DFT results

At the RPBE ΔSCF on r2SCAN+rVV10 geometries level, a surface Ir atom (bonded to H and 9 Ir, and to Si of the adsorbate; 1.1 Å below the adsorbate-free surface's top heavy atom; one of 2 alike) beside reacted SiH3Cl (split into ClSi (on Ir and O), 2 × H (on Ir) and OH (with O from the slab, with no bond to the surface)) on Ir(111), with a quarter layer of O in fcc hollows (2×2) (coverage 0.98 per nm²) (remark: its lab check passed, but had no case like this; other products may be lower) shows an Ir 4f7/2 core-level binding energy relative to E_F (calibrated against one experimental peak) of 60.69 eV and an Ir 4f7/2 core-level shift with respect to the substrate line of -0.12 eV.